DFT results

Crystal	Symmetry	Case	observed	Functional	Remark	Result
Ge2PBr	-	S-for-Br substitution in a sheet, 1 out of 8	-	PBE	doubtful	net spin moment of the cell 0.310 μB; largest spin moment on one atom 0.025 μB
CuAu-I Ga0.5Al0.5As	-	-	-	SevenNet-l3i5 (machine-learned potential)	-	shear modulus (Hill average) 29.52 GPa; Young's modulus (Hill average) 76.53 GPa; Poisson's ratio (Hill average) 0.296; longitudinal speed of sound in a polycrystal 4.870 km/s; transverse speed of sound in a polycrystal 2.620 km/s; elastic Debye temperature 302.7 K
BN	F-43m	neutral N interstitial, 32-atom cell	-	LDA	-	net spin moment of the cell 1 μB; largest spin moment on one atom 0.309 μB
MoW2S6	Cm, No. 8	two-dimensional crystal, 1 monolayer	-	PBE	-	hole mass (harmonic mean over directions) 3.499 m_e
Si4CGe3	P1	B substituting for C, 1 in 4	-	LDA	-	density of states within about 0.4 eV of the Fermi level 0.106 states/eV per atom
HfN	P63/mmc	-	HfN (Fm-3m): formation enthalpy -369.3 kJ/mol (298 K)	PET-MAD-S 1.6 (machine-learned potential)	-	formation energy -1.9 eV/atom
wurtzite mercuric selenide	-	(11-20) surface plane, film thickness 6.5 Å	-	PBEsol	-	electron affinity 4.5 eV
Ti4Al2CN	P-3m1	Ga substituting for Al, 1 in 8	-	PBE	-	substitution energy -0.2 eV